DFT results

We ran r²SCAN on LiAlPb2O6 (R3) and found that its calculated width of the largest electronic gap close to EF is 1.269 eV and its calculated energy gap between occupied and unoccupied states is 1.269 eV.

We ran HSE12s on C substituting for N (site 2 of 3) in Ca2MoN3 (P-1) (1 in 18) (remark: doubtful) and found that its calculated width of the largest electronic gap close to EF is 1.132 eV.

We ran HSE on selenium on the sulfur site (Se_{S}) (site 1 of 8) in BeCdZn2S4 (Cm) (1 in 16) and found that its calculated width of the largest electronic gap close to EF is 2.956 eV and its calculated energy gap between occupied and unoccupied states is 2.956 eV.

When a neutral sodium monovacancy (V_{Na}) in NaH3O2 (Pbca) (48-atom cell) is calculated with rVV10, the calculated width of the largest electronic gap close to EF is 4.064 eV and the calculated energy gap between occupied and unoccupied states is 0.000 eV.